Simulation summary

We ran r2SCAN meta-GGA on BaZn2P2 [Pnma] and found that its formation energy is -0.84 eV/atom.
When CeCu2P2 [P-3m1, trigonal] is calculated with r2SCAN meta-GGA, the formation energy is -0.86 eV/atom.
We ran r2SCAN meta-GGA on La2YbNiPt2Pb3 [Amm2] and found that its formation energy is -0.83 eV/atom.
When BaPt2BiSb [P21/m, monoclinic] is calculated with r2SCAN+rVV10, the formation energy is -0.81 eV/atom.
When CuZn2In [P21/m, monoclinic] is calculated with r2SCAN meta-GGA, the formation energy is 0.02 eV/atom.
We ran r2SCAN meta-GGA on Sr3Co2Ga3 [C2/m, monoclinic] and found that its formation energy is -0.21 eV/atom.
When Ti8MoGa2 [Immm] is calculated with r2SCAN meta-GGA, the formation energy is -0.20 eV/atom.
We ran r2SCAN meta-GGA on Sc2Pt9Ge [P4/mmm, tetragonal] and found that its formation energy is -0.83 eV/atom.
We ran r2SCAN meta-GGA on Pd6Au2Sn [P42/mnm, tetragonal] and found that its formation energy is -0.25 eV/atom.
We ran r2SCAN meta-GGA on AgPtSbS3 [P212121, orthorhombic] and found that its formation energy is -0.35 eV/atom.
We ran r2SCAN meta-GGA on Au5Sb3 [P4/mmm, tetragonal] and found that its formation energy is 0.05 eV/atom.
We ran r2SCAN meta-GGA on MgHf3Ru4 [P4/mmm, tetragonal] and found that its formation energy is -0.65 eV/atom.